DFT results

1. ScZr3Te4 (01-11) in P-3m1: r²SCAN+rVV10 surface formation energy 0.99 J/m^2
2. Ba8Hf3Zr5O24 in Pm-3m: DFT (r2SCAN) density ρ 6.96 g/cm³, formation energy with respect to competing phases 0 meV per atom, atomization energy per atom 6.91 eV atom⁻¹
3. MgInGaSnN4 in Pc: r²SCANh magnetic moment per atom 0.00 Bohr magnetons per atom
4. Y3ZrO in Pm-3m: Meep, on r²SCAN ER of the wire-grid polarizer (WGP) at 365 nm 19.5 dB, transmission of the wire grid at 365 nm 63 %
5. NiMn5N5 in P4/nmm: DFT (r2SCAN) average volume per atom 9.4 Å3/atom
6. Sr2Ni5Ge3 in R-3m: r²SCAN, from the Fermi surface mean free-carrier plasma frequency ω_pl 4.81 eV
7. Hg3S2O7 in C2/c: the Bethe-Salpeter equation (on r²SCAN's bands) BSE binding energy of the lowest singlet exciton 0.591 eV, E(first bright exciton) − E(S_1) 0.000 meV, offset above S_1 of the lowest singlet exciton that is not optically dark 0.000 meV, total oscillator strength per unit volume of the lowest-energy bright exciton 0.16 per nm³, lowest bright exciton oscillator strength for optimally polarised light 0.5 per nm³, ΔE_ST 710.1 meV
8. MnAl3Si2As3Se in R3m, wavelength: 248: HSE06 with independent particles, at long wavelengths HSE06 independent-particle refractive index in the long-wavelength limit 2.84, zero-frequency IPA birefringence from the HSE06 band structure 0.050
9. chalcopyrite BeSiN2 in I-42d: DFT (LDA) 58.4 nm reflectivity calculated with time-dependent DFT 42.6 %, 30.4 nm reflectivity calculated with time-dependent DFT 1.15 %, absorption length at 58.4 nm (TDDFT) 6.4 nm, absorption length at 30.4 nm (TDDFT) 27.9 nm
10. Li2MgAg in Fm-3m: DFT (r2SCAN) density ρ 3.56 g/cm³, formation energy with respect to competing phases 44 meV per atom, atomization energy per atom 2.04 eV atom⁻¹, total density of states (TDOS) at E_F 0.37 per eV per atom
11. TiO(SeO3) in P21/c: r²SCAN+rVV10 calculated energy gap 2.95 eV
12. ScGe3 in Pm-3m: DFT (r2SCAN) G 21 GPa, tensile modulus 59 GPa
13. β-Bi2O3: DFT-PBEsol G 29 GPa, tensile modulus 65 GPa [experimental value: Bi2O3 (β (tetragonal)): Young's modulus 90 GPa (490 nm film on fused quartz, (021) oriented, nanoindentation)]
14. Ca2Mo3O8 (10-10) in P63mc: DFT (r2SCAN) valence band maximum below the vacuum level 4.17 eV
15. CrTiTaO6 in P312, gap: HSE06, wavelength: 193, thickness: 500: r²SCAN with independent particles and HSE06's gap optical absorption coefficient α at 193 nm 89.50 per μm, theoretical maximum solar cell efficiency for a film 500 nm thick 0.7 %, high-frequency dielectric constant ε_∞ in the independent-particle approximation 5.51, ν_d 19.2
16. Ti4Al2CO in P-3m1: DFT (r2SCAN) London magnetic penetration depth of the defect-free crystal (r2SCAN plus any SOC correction) 82 nm, r2SCAN superconducting coherence length in the clean limit, including any spin-orbit correction 1551 nm, λ⟨ω²⟩ (r2SCAN, with any SOC correction) 414 meV², Allen-Dynes logarithmic average frequency ω_ln (r2SCAN, any SOC correction included) 27.6 meV
17. Bi2Ti3O9 in P21: r²SCANh ΔE_f -2.60 eV atom⁻¹
18. PtTiO4 in Cmmm: r²SCAN+U magnetic moment per atom 0.00 Bohr magnetons per atom
19. HfTaC2 in R-3m: DFT (r2SCAN) ΔE_f -0.93 eV atom⁻¹
20. Ca2Ti3O8 in C2/m: r²SCAN+rVV10 incompressibility 144 GPa
21. CaGd2ThAs4 (01-18) in R-3m: r²SCAN+rVV10 surface formation energy 0.88 J/m^2
22. zircon-type ScVO4 in I41/amd: Meep, on r²SCAN+U with the gap of HSE06 ER of the wire-grid polarizer (WGP) at 248 nm 7.2 dB, transmission of the wire grid at 248 nm 73 %
23. Sn2MoS2 in Amm2: DFT (r2SCAN) v_F (rms) 10.53 10⁵ m/s, plasma frequency ω_p along a 1.31 eV, b-axis plasma energy ħω_p 8.01 eV, plasma frequency along the c axis 7.92 eV, r2SCAN mean in-plane plasma frequency ω_p,∥ 7.96 eV
24. PdBe4 in I4/m: DFT (r2SCAN) G 100 GPa, tensile modulus 245 GPa